Calculated properties

We ran r²SCAN+rVV10 on H2 adsorbed on a full inhibitor layer of aniline (bound by aniline → C6H6N* + H*; 4.5 per nm²) on bare (001) face of TiSi<sub>2</sub> in the C54 structure (Strukturbericht notation) (1.57 nm² cell) (remark: the slab has a lower form) and found that its shortest distance from the molecule's H to the surface's Ti is 2.02 Å, its relative lengthening of the adsorbate's most stretched H-H bond on adsorption is 6 % and its net Bader charge of the adsorbed molecule is -0.06 e.
When H2 adsorbed on amorphous TiO2 with 4.1 OH per nm², carrying the product of O-H* + Ru(acac)3 → O-Ru(acac)2* + Hacac (1.46 nm² cell) is calculated with r²SCAN+rVV10 (remark: one patch of a glass that a learned potential made; the precursor's own reaction is doubtful), the shortest distance from the molecule's H to the surface's Ti is 2.60 Å and the net Bader charge of the adsorbed molecule is 0.01 e.